DFT results

Ti/ZnS(3 ML)/Si(110)
functional: LDA
n-type SBH: 0.885 eV
work of separation: 1.25 J m-2

Al on As on 2-plane Si on GaP(110)
functional: r2SCAN
n-type SBH: 1.21 eV

La on 2-plane AlP on GaP(110)
functional: r2SCAN
n-type SBH: 1.21 eV

Zn on P on 2-plane ZnS on Si(110)
functional: r2SCAN
n-type SBH: 1.15 eV

iridium on the (110) surface of silicon
functional: PBE
n-type SBH: 0.707 eV
decimal logarithm of the density of states at the middle of the band gap: 14.46 per eV and cm²
work of separation: 6.07 J m-2
experimental value: Ir on Si: Schottky barrier for electrons 0.93 eV (n-type; contact is a silicide of the listed metal)

Sc3Si5 on Si, Zr first, 1/3 Al in plane 1, doped to 3 × 10²⁰ cm⁻³
functional: LDA
n-type SBH: 0.0294 eV
work of separation: 2.83 J m-2
penetration of E_F into the bands of the slab: 0.00 eV
log10 of the p-type specific contact resistivity: -8.62 Ω cm²

Ti/2-layer AlP/GaAs(110) stack
functional: LDA
n-type SBH: 1.32 eV
decimal logarithm of the density of states at the middle of the band gap: 13.62 per eV and cm²
work of separation: 2.30 J m-2

La/ZnSe(3 ML)/Ge(110)
functional: PBE
n-type SBH: 0.374 eV
work of separation: 0.842 J m-2

type-B NiSi2 on silicon doped at 3 × 10²⁰ cm⁻³ with phosphorus occupying 1/3 of the sites in plane 0
functional: PBE
n-type SBH: 0.222 eV
work of separation: 2.14 J m-2
penetration of E_F into the bands of the slab: 0.00 eV
log10 of the p-type specific contact resistivity: -8.76 Ω cm²

Ag/ZnS(3 ML)/Si(110)
functional: PBE
n-type SBH: 1.00 eV
decimal logarithm of the density of states at the middle of the band gap: 12.97 per eV and cm²
work of separation: 0.855 J m-2

Al on 3-plane ZnS on GaP(110)
functional: LDA
n-type SBH: 1.84 eV
decimal logarithm of the density of states at the middle of the band gap: 12.68 per eV and cm²
work of separation: 1.59 J m-2

type-B CoSi2 on silicon doped at 3 × 10²⁰ cm⁻³ with phosphorus occupying 1/3 of the sites in plane 2
functional: PBEsol interface lineup with HSE06 bulk band edges including spin-orbit coupling
n-type SBH: 0.442 eV

Y3Si5/Si (doping 2.5 × 10²⁰ cm⁻³)
functional: r2SCAN
n-type SBH: 0.0840 eV
penetration of E_F into the bands of the slab: 0.00 eV
log₁₀ ρ_c,n: -9.27 Ω cm²
log10 of the p-type specific contact resistivity: -8.04 Ω cm²

Rh/2-layer MgSe/GaAs(110) stack
functional: PBE
n-type SBH: 1.35 eV
decimal logarithm of the density of states at the middle of the band gap: 13.10 per eV and cm²
work of separation: 0.886 J m-2

La/GaP(110) interface with its 3-plane Si interlayer terminated by H on the La side
functional: PBE
n-type SBH: 1.56 eV
decimal logarithm of the density of states at the middle of the band gap: 13.30 per eV and cm²
work of separation: 2.62 J m-2

Ir/GaP(110)
functional: PBE
n-type SBH: 1.43 eV
decimal logarithm of the density of states at the middle of the band gap: 14.53 per eV and cm²
work of separation: 5.07 J m-2

Ca/ZnS(2 ML)/Si(110)
functional: LDA
n-type SBH: 0.634 eV
decimal logarithm of the density of states at the middle of the band gap: 13.50 per eV and cm²
work of separation: 1.19 J m-2

Ti/1-layer AlP/GaP(110) stack
functional: LDA
n-type SBH: 1.60 eV
decimal logarithm of the density of states at the middle of the band gap: 14.41 per eV and cm²
work of separation: 3.82 J m-2

Ti/3-layer MgS/GaAs(110) stack
functional: PBE
n-type SBH: 1.11 eV
decimal logarithm of the density of states at the middle of the band gap: 12.34 per eV and cm²
work of separation: 1.26 J m-2

Pt on As on Si(110)
functional: LDA
n-type SBH: 1.06 eV
decimal logarithm of the density of states at the middle of the band gap: 14.53 per eV and cm²

Lu3Si5/Si (doping 2 × 10²⁰ cm⁻³)
functional: r2SCAN
n-type SBH: 0.0320 eV
penetration of E_F into the bands of the slab: 0.00 eV
log₁₀ ρ_c,n: -9.22 Ω cm²

Rh/1-layer MgS/InP(110) stack
functional: r2SCAN
n-type SBH: 0.668 eV

La/2-layer AlP/GaAs(110) stack
functional: PBE
n-type SBH: 0.879 eV
work of separation: 1.94 J m-2
interface slope parameter S: 0.17

Pd/GaAs(110) interface with its 2-plane Si interlayer terminated by H on the Pd side
functional: r2SCAN
n-type SBH: 1.11 eV

Ag on 3-plane AlP on GaAs(110)
functional: PBE
n-type SBH: 1.25 eV
decimal logarithm of the density of states at the middle of the band gap: 13.29 per eV and cm²
work of separation: 1.44 J m-2

Zr3Si5 on Si, 2/3 Ga in plane 2, doped to 3 × 10²⁰ cm⁻³
functional: r2SCAN
n-type SBH: 0.489 eV
penetration of E_F into the bands of the slab: 0.00 eV
log10 of the p-type specific contact resistivity: -8.87 Ω cm²